Computed values

With optB88-vdW, we obtain for Mg2Cd3S4Te (R3m) a theoretical smallest direct gap of 0.464 eV.
With r²SCAN, we obtain for a neutral nitrogen vacancy (next to 3 W and 3 Zr) in hexagonal W2NbZrN4 (No. 187) (32-atom cell, from the pure elements) a formation energy of 1.9 eV.